When In2AlSb3 (P3m1, trigonal) is calculated with MACE-MPA-0 (machine-learned potential), the formation energy per atom is -0.12 eV per atom.
When Co2PtNiSi4 (Pm, monoclinic) (under 1.5 GPa pressure) is calculated with GGA-PBEsol, the mean density of states in a window of roughly ±0.2 eV centred on EF is 0.295 states/eV per atom.